Calculated properties

tetragonal ZrGeSi2O8 (I-4, no. 82), (001) plane strained biaxially by -0.75% | PBEsol | total energy per atom referenced to zero strain 1.589 meV/atom | ⟨σ_∥⟩ (tension positive) -3.419 GPa
NbRuCoAl (P4mm), -2.4% biaxial strain in the (001) plane | PBEsol (remark: doubtful) | total energy per atom referenced to zero strain 16.09 meV/atom
tetragonal MnAuAl4 (I422, no. 97), uniaxial strain ε = +1.5% along [001] | MACE-MPA-0 (machine-learned potential) | total energy per atom referenced to zero strain 1.623 meV/atom | tension-positive uniaxial stress 2.118 GPa
tetragonal BaTiO3, uniaxial strain ε = +0.5% along [100] | PBE | total energy per atom referenced to zero strain 0.189 meV/atom | tension-positive uniaxial stress 0.895 GPa